formula & space group & system & method & remark & result \\
\hline
InGaZnO4 & P2/m & Li on Zn's site next to W on In's site, an ordered alloy & hybrid DFT (HSE06) & shallow levels aren't counted & highest stable charge 2 e; lowest stable charge 0 e \\
β-Ga2O3 & - & nitrogen-silicon pair (N(O)–Si(Ga)) & hybrid DFT (HSE06) & the host may rearrange around N_O–Si_Ga(+6); N_O–Si_Ga(+6) may not be converged; shallow levels aren't counted & highest stable charge 6 e \\
wurtzite AlN & P6_3mc, #186 & scandium-zirconium pair (Sc(Al)–Zr(Al)) & hybrid DFT (HSE06) & shallow levels aren't counted & highest stable charge 1 e; lowest stable charge -1 e \\
alpha-SnO & - & vacant oxygen site & hybrid DFT (HSE06) & shallow levels aren't counted & highest stable charge 2 e; lowest stable charge 0 e \\
hexagonal BN & - & boron-boron pair (B(N)–B(N)) & hybrid DFT (HSE06) & shallow levels aren't counted & highest stable charge 1 e; lowest stable charge -2 e \\
ZrHfO4 & Pc, #7 & magnesium-titanium pair (Mg(Hf)–Ti(Hf)), ordered mixed crystal & hybrid DFT (HSE06) & the host may rearrange around Mg_Hf–Ti_Hf(+2); shallow levels aren't counted & highest stable charge 2 e \\
4H-SiC & - & oxygen-fluorine pair (O(C)–F(i)) & hybrid DFT (HSE06) & shallow levels aren't counted & highest stable charge 1 e; lowest stable charge 0 e \\
theta-Al2O3 & - & fluorine-hafnium pair (F(O)–Hf(Al)) & hybrid DFT (HSE06) & shallow levels aren't counted & highest stable charge 2 e; lowest stable charge -2 e \\